Computed values

Q: What does HSE06 give for a Si–vacancy defect pair (Si_Ga–V_Ga) in ZB gallium(III) arsenide (charge 0, spin 1, about C1 symmetry, nucleus: As with 3 Ga at 2.44 to 2.46 Å, 3.91 Å from the atom with the most spin) (remark: the ground state is unsure)?
A: The eQV_zz/h at the ⁷⁵As nucleus is 95.2 MHz, the EFG asymmetry (V_xx − V_yy)/V_zz is 0.09, the net spin within the atom's Voronoi cell is 0.510 electrons, the PAW-sphere s spin population of the atom is 0.020 electrons and the site-projected net spin of p character (PAW sphere) is 0.254 electrons.